Computed values

(Ta + N)-doped rutile TiO2 (16-f.u. cell, 1 Ti replaced with Ta, 1 O replaced with N), lowest-energy configuration found, relaxed at zero stress, space group Cm, ideal rutile axes a ≤ b, single domain, clamped, 0 K
functional: LDA
remark: the same calculation in r2SCAN+rVV10 missed its lab check; functionals disagree on how polar it is; the cell is polar, so this may be a frozen ferroelectric's response; undoped rutile TiO2 comes out much too soft
dielectric constant along c between fields of ±1 MV/cm: 240
polarization change ΔP from 0 to 1 MV/cm along the stiffer of the ±c directions: 20.73 μC cm⁻²
electrostatic energy density stored under a c-axis field of 1 MV/cm in the stiffer sense: 9.15 J/cm³
field-induced polarization at 1 MV/cm along c (softer field polarity): 21.62 μC cm⁻²
ESD at 1 MV/cm (along c, softer polarity): 9.61 J/cm³